With DFT (r2SCAN), we obtain for an extra H atom in amorphous W64B20N16 (in one cell, at the most stable site, with nearby atoms W 1.87, W 1.95, W 1.95 Å away) (remark: a learned potential made the glass) a vibrational frequency of H in the fixed host (lowest of three modes) of 1034 cm⁻¹, a vibrational frequency of H in the fixed host (middle of three modes) of 1103 cm⁻¹ and a vibrational frequency of H in the fixed host (highest of three modes) of 1279 cm⁻¹.
With rev-vdW-DF2, we obtain for H at a subsurface interstitial site of Mo(100) (the most weakly bound atom of an adsorbed layer of 10.1 H atoms/nm² (8 per cell), with the others left on the surface, most stable site 2.15 to 4.3 Å deep) a vibrational frequency of H in the fixed host (lowest of three modes) of 1026 cm⁻¹, a vibrational frequency of H in the fixed host (middle of three modes) of 1399 cm⁻¹ and a vibrational frequency of H in the fixed host (highest of three modes) of 1567 cm⁻¹.